ordered La2BiAs0.5P0.5 (#10) was studied in r2SCAN+rVV10, where its volume-normalised absorption cross-section of a small spherical particle in water over 400–700 nm equals 10 μm²/μm³ and its volume-normalised absorption cross-section of a small spherical particle in water over 700–1350 nm equals 5.6 μm²/μm³. Ba2Ag5Zn4 (#12) was studied in DFT (r2SCAN), where its volume-normalised absorption cross-section of a small spherical particle in water over 400–700 nm equals 28 μm²/μm³ and its volume-normalised absorption cross-section of a small spherical particle in water over 700–1350 nm equals 4.4 μm²/μm³.